- monoclinic HgNiS2 in P2_1/c, no. 14: HSE06, on the structure from r²SCAN+rVV10, of the electrons alone, at long wavelengths refractive index in HSE06 3.076, birefringence in HSE06 0.150
- monoclinic K2NbO3(OH) in Cm, no. 8: HSE06, on the structure from r²SCAN, of the electrons alone, at long wavelengths refractive index in HSE06 1.850, birefringence in HSE06 0.183
- scheelite SrWO4 in I4_1/a, no. 88: HSE06, on the structure from r²SCAN, of the electrons alone, at long wavelengths refractive index in HSE06 1.798, birefringence in HSE06 0.008 [measured: refractive index = 1.8618 (at 589 nm, in the basal plane)]
- Na3PO4 in Pnma: HSE06, on the structure from r²SCAN, of the electrons alone, at long wavelengths refractive index in HSE06 1.500, birefringence in HSE06 0.004 [measured: Na3PO4 (P-421c): refractive index = 1.508 (at 589 nm, greatest principal value)]
- NaGaO2 in Pna21: HSE06, on the structure from r²SCAN, of the electrons alone, at long wavelengths refractive index in HSE06 1.662, birefringence in HSE06 0.017
- rhombohedral NaSr3TaO6 in R-3c, no. 167: HSE06, on the structure from r²SCAN, of the electrons alone, at long wavelengths refractive index in HSE06 1.860, birefringence in HSE06 0.038
- orthorhombic K2Na(BF4)3 in P2_12_12_1, no. 19: HSE06, on the structure from r²SCAN+rVV10, of the electrons alone, at long wavelengths refractive index in HSE06 1.286, birefringence in HSE06 0.001
- orthorhombic KNO3 in Pmmn, no. 59: HSE06, on the structure from r²SCAN, of the electrons alone refractive index in HSE06 1.509, birefringence in HSE06 0.211 [measured: KNO3 (Pnma): refractive index = 1.335 (at 589 nm, lower of two listed indices); KNO3 (orthorhombic nitre, Pnma): size of the birefringence = 0.17 (at 589 nm)]
- tetragonal RbCdF3: HSE06, on the structure from r²SCAN, of the electrons alone, at long wavelengths refractive index in HSE06 1.490, birefringence in HSE06 0.003
- ilmenite-type NaNbO3: HSE06, on the structure from r²SCAN, of the electrons alone, at long wavelengths refractive index in HSE06 1.889, birefringence in HSE06 0.352
- beta-Ca2SiO4: HSE06, on the structure from r²SCAN, of the electrons alone, at long wavelengths refractive index in HSE06 1.726, birefringence in HSE06 0.024 [measured: refractive index = 1.715 (β (larnite), at 589 nm), size of the birefringence = 0.023 (larnite, at 589 nm)]
- tetragonal ordered BaZr0.5Ti0.5S3 in I4/m, no. 87: HSE06, on the structure from r²SCAN+rVV10, of the electrons alone refractive index in HSE06 3.092, birefringence in HSE06 0.033
- RbB2F7 in C2: HSE06, on the structure from r²SCAN+rVV10, of the electrons alone, at long wavelengths refractive index in HSE06 1.306, birefringence in HSE06 0.015
- Ca4Ge3Si2O14 in P321: HSE06, on the structure from r²SCAN, of the electrons alone, at long wavelengths refractive index in HSE06 1.720, birefringence in HSE06 0.005
- monoclinic ordered Na1.5Li0.5BeF4 in C2/c, no. 15: HSE06, on the structure from r²SCAN, of the electrons alone, at long wavelengths refractive index in HSE06 1.348, birefringence in HSE06 0.001
- Ca3Sc2Si3O12 in Ia-3d: HSE06, on the structure from r²SCAN, of the electrons alone, at long wavelengths refractive index in HSE06 1.782, birefringence in HSE06 0.000